Crystal, Space group, Case, Method, Remark, Maximum zone-center phonon frequency (no LO-TO splitting) [cm^-1]
NbReS4, -, sheet, PBEsol, without LO-TO splitting, 452
PdNi2, I4/mmm, -, PET-OMat-S (machine-learned potential), without LO-TO splitting, 255
tetragonal MgZnS2, #115, -, LDA, without LO-TO splitting, 360
NiAs2, C2/c, +3% uniaxial strain along [001], PET-OMAD-S (machine-learned potential), without LO-TO splitting, 297